DFT results

Within HSE06 on r2SCAN geometries, a Zn atom (neighbours O at 1.81, 1.91 and 2.06 Å; nearest metal In at 2.82 Å; 4.38 Å from the defect) at an O vacancy holding one H (charge 0; as H on metal; the missing O was bonded to 2 In, 1 Ga and 1 Zn; nearest metals Zn at 2.0 Å, Ga at 2.2 Å, In at 2.6 Å, In at 2.9 Å and Ga at 3.2 Å) in low-density amorphous InGaZnO₄ (4.75 g/cm³) (remark: a learned potential made the glass; this form is never the stable one in HSE06) is found to have a l = 0 component of the spin population in the atom's PAW augmentation sphere of 0.003 electrons, a p-electron spin moment of the atom within its PAW sphere of 0.002 electrons and a d-orbital spin population in the atom's PAW sphere of 0.000 electrons. Within HSE06-D3(BJ)//r2SCAN+rVV10, the reaction O-H* + HfCp(NMe2)3 → O-Hf(NMe2)3* + CpH (HfCp(NMe2)3 = (cyclopentadienyl)tris(dimethylamido)hafnium) on NH₂/OH/NH-terminated amorphous Si₂N₂O (1.7, 3.4 and 3.4 groups/nm², respectively) (in-plane cell area 1.18 nm²) (remark: not checked against measurements; its edge-sharing tetrahedra may be unusually reactive; one patch of a glass that a learned potential made; the slab has a lower form) is found to have an E(separated products) − E(separated reactants) of -0.84 eV. Within r2SCAN-D4//PBE0-D3(BJ), gaseous NiCl2(OMe2) is found to have a ΔE(BS singlet − triplet) of 58.2 kJ mol⁻¹. MoOCl4 adsorbed on a full inhibitor layer of butanethiol (bound by BuSH → C4H9S* + ½ H2; 5.6 per nm²), less one molecule per cell, on clean TiN (100) facet (in-plane cell area 1.78 nm²) was studied in r2SCAN+rVV10 (remark: it binds more strongly between the inhibitors; the adsorbed precursor is ionized, so this holds only at about one per cell; the reference layer relaxed to a lower form), where its shortest distance from the molecule's Cl to an inhibitor's H equals 2.68 angstrom, its precursor Mo height relative to the top of the undisturbed layer (highest heavy atom) equals 1.4 angstrom and its q_Bader of the adsorbed molecule equals -0.64 e. Within RPBE ΔSCF on r2SCAN+rVV10 geometries, a surface Cu atom (bonded to 9 Cu, and to Cl and Mo of the adsorbate; 0.1 Å above the adsorbate-free surface's top heavy atom) beside the adsorbed product of the step MoOCl4 → MoOCl3* + Cl* on pristine copper (111) substrate (at a coverage of 1.14/nm²) (remark: its lab check passed, but had no case like this; may be in another magnetic state; the product may have lower forms) is found to have a BE(Cu 2p3/2) relative to the Fermi edge with single-line experimental calibration of 932.61 eV and a Cu 2p3/2 core-level shift with respect to the substrate line of -0.20 eV. TaI* + NH₃* formation from Ta(NH₃)I* on the (101̄1) plane of ε-TaN with a terminating N layer was studied in rev-vdW-DF2, where its length of the breaking Ta-N bond in the transition state equals 3.17 angstrom, its absolute value of the transition-state imaginary frequency, frozen slab equals 45 cm-1, its total net Bader charge of the adsorbed species in the TS geometry equals 0.65 e and its ZPE correction to the forward barrier equals -0.02 eV. the gas-phase dipolar dissociation e⁻ + ScCl₃(C₂H₄) → ScCl₃⁻ + C₂H₄⁺ + e⁻ was studied in r2SCAN-D4//ωB97X-D3(BJ) (remark: not checked against measurements), where its 0 K thermochemical threshold energy equals 9.18 eV. outward migration of oxygen at the Si-terminated (112) face of tetragonal WSi₂ (θ_O = 4.8 nm⁻² (4 atoms/cell), least-bound atom, IS: lowest minimum at depth 2.15–4.3 Å, FS: lowest subsurface minimum at depth ≤ 2.15 Å, rest of the adlayer still adsorbed) was studied in rev-vdW-DF2 (remark: not checked against measurements; a lower route may have been missed), where its pre-exponential factor at 300 °C equals 8.7e+12 s⁻¹. the reaction Rh(CH2CHCH2)2* + O* → Rh(CH2CHCH2)(CH2CHCH)* + OH* on Rh(111) was studied in r2SCAN+rVV10//rev-vdW-DF2 (remark: the same calculation in rev-vdW-DF2 missed its lab check; the slab's lower magnetic state isn't used), where its E_a relative to separately adsorbed reactants equals 1.58 eV. Within TASK, an O vacancy near the interface of amorphous SiO2 on amorphous InGaZnO4 (0.3 Å into the amorphous SiO2 from interface 1) (remark: one site in one model; a nearby site is lower; a lower state of another sort isn't counted; the same calculation in HSE06 missed its lab check) is found to have a (+2/0) charge transition level above the VBM of amorphous InGaZnO₄ of 1.91 eV. A C atom (bonded to H, N and 2 C; one of 2 alike) of intact adsorbed SiH3(NiPr2) on clean (110)-oriented NiAl surface (at a coverage of 1.08/nm²) was studied in RPBE ΔSCF on r2SCAN+rVV10 geometries (remark: its lab check passed, but had no case like this; partly dissociated, with a bond stretched by over 18%; the hole is probably overscreened in this small cell), where its BE(C 1s) relative to the Fermi edge with single-line experimental calibration equals 285.71 eV. the aqueous cleavage of the Si-O bond of Si(OH)3-OSi(OH)3 (a cluster model of SiO2) by HF2⁻ (2 further explicit waters, etchant at 1 mol/L, associative path) was studied in PBE0-D3(BJ)/SMD//B3LYP-D4 (remark: this method missed its lab check), where its free energy of the pre-reaction complex with respect to the isolated reactants at 25 °C equals -15.1 kJ mol⁻¹, its ΔG of TS1 for Si-F bond formation at 25 °C with respect to the separate reactants equals 35.4 kJ mol⁻¹, its Gibbs free energy change for forming the intermediate adduct from the separated reactants at 25 °C equals 17.5 kJ mol⁻¹, its G(TS2) − G(separated reactants) for Si–O bond breaking with H transfer at 25 °C equals 28.3 kJ mol⁻¹ and its Gibbs free energy change from the separated reactants to the product complex at 25 °C equals -7.4 kJ mol⁻¹. Within r2SCAN+rVV10, a Pt atom (bonded to 4 O) of gaseous bis(acetylacetonato)platinum (Pt(acac)2) (isolated molecular species) is found to have a d(Pt–O) of 1.98 angstrom. Within r2SCAN+rVV10, vacancy-containing HfO₂, antipolar o-phase (Pbca), 3.12% of O lattice sites unoccupied without compensation (no external stress, supercell composition Hf₃₂O₆₂) (remark: not checked against measurements) is found to have a min(a_pc, b_pc, c_pc) of 4.989 angstrom, an intermediate edge length of the pseudocubic cell of 5.027 angstrom and a longest pseudocubic axis of 5.221 angstrom. Within PBEsol ΔSCF on r2SCAN+rVV10 geometries, a C atom (bonded to H, O and 2 C; one of 3 alike) of intact adsorbed Al(OiPr)3 on silanol-terminated SiO₂ (α-cristobalite, (101) face) with 4.9 single ≡Si–OH sites per nm² (at a coverage of 0.61/nm²) (remark: its lab check passed, but had no case like this) is found to have an E_B(C 1s) (adsorbate-free surface E_vac = 0, calibrated to one experimental line) of 291.57 eV. Within HSE06 on r2SCAN geometries, an O atom (neighbours Zn at 1.99 Å (which has 4 O), Zn at 1.99 Å (4 O), In at 2.16 Å (5 O), In at 2.26 Å (6 O); 2.7 Å from the defect) at interstitial H (charge 0; as H on metal; nearest metals Zn at 1.7 Å, In at 2.0 Å, Zn at 3.1 Å, In at 3.2 Å and Ga at 3.3 Å) in In-Ga-Zn oxide (amorphous, 2:1:2 metal atomic ratio) (remark: a learned potential made the glass; the structure isn't a minimum in HSE06; this form is never the stable one in HSE06) is found to have a contact hyperfine parameter for O-17 of -21.6 MHz, a smallest-magnitude principal component of the oxygen-17 hyperfine interaction of -7.7 MHz, an oxygen-17 principal hyperfine parameter A of intermediate magnitude of -7.9 MHz and a largest-magnitude principal value of the ¹⁷O hyperfine tensor of -49.1 MHz. the reaction Hdmpd* → dmpd* + H* on Ru(10-11) (Hdmpd: 2,4-dimethyl-1,3-pentadiene, dmpd: 2,4-dimethylpentadienyl) was studied in optB88-vdW//rev-vdW-DF2 (remark: the same calculation in rev-vdW-DF2 missed its lab check), where its forward barrier E_a,fwd, referenced to the adsorbed reactant equals 0.46 eV and its transition-state energy referenced to the vapor-phase reactant equals -2.20 eV. H interstitial in amorphous In-Ga-O (In:Ga = 1:5) (Fermi level at the conduction band edge, relative to ½H₂) was studied in DFT (r2SCAN) (remark: a learned potential made the glass; the activation energy is too high, to judge by measurements), where its std. dev. over samples of the combined lowest formation energy and long-range migration barrier, charge +1 equals 0.10 eV. Within r2SCAN + T-matrix and Boltzmann transport, a fluorine substitutional on arsenic (FAs) in zincblende AlAs (charge state +2, off-center F, free-carrier scattering neglected, defect concentration 1×10²⁰ cm⁻³, 300 K, RTA) (remark: this method missed its lab check on dopants that give free carriers; the defect's scattering is probably a little low) is found to have a phonon frequency at 50% thermal conductivity accumulation of 1.3 THz and a phonon mean free path Λ corresponding to a normalized cumulative thermal conductivity of 50% of 350 nm. Within harmonic transition-state theory on optB88-vdW//rev-vdW-DF2, the reaction CH3CH(CH)NC(CH3)NCH(CH3)CH3* + O* → CH3CH(CH)NC(CH3)NCH(CH2)CH3* + OH* on Co(0001) (remark: the same calculation in rev-vdW-DF2 missed its lab check on barriers) is found to have a log10 of the forward reaction rate per site in s⁻¹ at unit coverages and 200 °C of -1.2, a log10 of the forward reaction rate per site in s⁻¹ at unit coverages and 300 °C of 1.2, a log10 of the forward reaction rate per site in s⁻¹ at unit coverages and 400 °C of 2.9 and a log10 of the reverse rate constant in s⁻¹ at 300 °C, per site at unit coverages of 4.7. breakdown of Mo(PF₂)₂(PF₃)₃ already adsorbed on molybdenum (110) into Mo(PF₂)₂(PF₃)₂* and PF₃* was studied in harmonic transition-state theory on r2SCAN+rVV10//rev-vdW-DF2 (remark: the same calculation in rev-vdW-DF2 missed its lab check on barriers; a bond is so stretched that an adsorbate may be little more than its pieces; the barrier may be too low, as DFT didn't follow the whole path), where its decadic logarithm of the forward rate coefficient in s⁻¹ at 200 °C equals 9.3, its decadic logarithm of the forward rate coefficient in s⁻¹ at 300 °C equals 9.9 and its decadic logarithm of the forward rate coefficient in s⁻¹ at 400 °C equals 10.3. Within ωB97M-V/SMD//B3LYP-D4, the third transition state in the aqueous cleavage of the Si-Si bond of Si(OSiH3)3-SiH3 (a cluster model of silicon under its native oxide) by OH⁻ (3 further explicit waters, etchant at 1 mol/L, associative path; at this point: H transfer) is found to have an IAO charge on the central Si atom of 1.92 e and a charge of the departing Si atom in the intrinsic atomic orbital basis of -0.12 e. A Cl atom (in Cl3MoO; bonded to Mo, and to Ir of the surface; Cl-Mo 2.51 Å, Cl-surface Ir 2.40 Å) of reacted MoOCl4 (split into Cl3MoO (on Ir) and Cl (on Ir)) on bare Ir(111) (coverage 0.98 per nm²) was studied in r2SCAN+rVV10 (remark: other products may be lower), where its height relative to the topmost heavy atom of the surface before adsorption equals 2.4 angstrom. Within ωB97X-D3(BJ), gaseous RuHCl2⁻ (triplet, anion of: dichlorohydridoruthenium) is found to have a Ru Hirshfeld charge of 0.07 e, a H Hirshfeld charge of -0.13 e, a per-atom Cl Hirshfeld charge of -0.47 e, an integrated spin density on the Ru atom (Hirshfeld partitioning) of 1.85, an integrated spin density on the H atom (Hirshfeld partitioning) of -0.02 and a Hirshfeld spin on each Cl of 0.09. Within hybrid DFT (HSE06), a nitrogen–vacancy defect pair (NO–VZn) in wurtzite ZnO in P6₃mc (charge +1, spin 1, about C1 symmetry, nucleus: O with 4 Zn at 1.94 to 1.98 Å, 3.34 Å from the atom with the most spin) is found to have an isotropic ¹⁷O hyperfine constant A_iso of -3.68 MHz, an anisotropic part b of the ¹⁷O hyperfine interaction (A∥ = a_iso + 2b) of -1.32 MHz, a ¹⁷O quadrupolar coupling constant C_Q of -0.53 MHz, a quadrupolar asymmetry parameter η_Q of 0.72, a Voronoi atomic spin population ρ of 0.014 electrons and a local s-channel spin population (PAW-sphere projection) of 0.001 electrons. the elementary step CHNH₂* → NH₂* + CH* over (Ni,Si)-terminated NiSi(010) indexed with b < a < c was studied in optB88-vdW//rev-vdW-DF2 (remark: the same calculation in rev-vdW-DF2 missed its lab check), where its forward barrier E_a,fwd, referenced to the adsorbed reactant equals 0.94 eV. C49 TiSi₂ ((011) single crystal, transport along [100], fully diffuse surface scattering (p = 0)) was studied in r2SCAN + a Boltzmann size-effect model (remark: not checked against measurements; its bulk resistivity comes from a calculation that missed its lab check), where its electrical resistivity as a 5 nm thin film at 295 K equals 31.2 μΩ cm, its electrical resistivity as a 10 nm thin film at 295 K equals 23.0 μΩ cm and its electrical resistivity as a 20 nm thin film at 295 K equals 18.4 μΩ cm. Within ωB97M-V//ωB97X-D3(BJ), the gas-phase dissociative electron attachment e⁻ + BCl2(NMe2) → BCl2 + NMe2⁻ (remark: not checked against measurements) is found to have a 0 K thermochemical threshold energy of 4.96 eV. the reaction CH₃C(O)OOH + GeH(OH)(SiH₃)₂ → CH₃COOH + Ge(OH)₂(SiH₃)₂ in aqueous solution (1 M undissociated species in pure water, implicit solvent only) was studied in ωB97M-V/SMD//B3LYP-D4 (remark: checked against only a few measurements), where its ΔG_rxn at 25 °C equals -376.1 kJ mol⁻¹ and its electronic energy of reaction equals -383.8 kJ mol⁻¹. Within HSE06 on r2SCAN geometries, an O atom (bonded to 4 In at 2.12 to 2.30 Å) in amorphous In-Ga oxide (In:Ga = 2:1) (defect-free, quenched sample 2) (remark: such values missed their lab check; a learned potential made the glass) is found to have a C_Q (e²qQ/h) of ¹⁷O of -2.11 MHz. Within optB88-vdW//rev-vdW-DF2, orthorhombic Hf1 Si1(110) in Pnma (outer planes as cut: Si/Hf/Hf/Si at depths of 0.0/0.4/0.9/1.4 Å, axes: 6.9 × 3.8 × 5.2 Å) (remark: not checked against measurements) is found to have a work function Φ of 4.2 eV. the gas-phase dissociative electron attachment e⁻ + BMe3(NH3) → BMe2(NH3) + CH3⁻ was studied in PBE0-D3(BJ)//ωB97X-D3(BJ) (remark: not checked against measurements), where its 0 K thermochemical threshold energy equals 4.04 eV.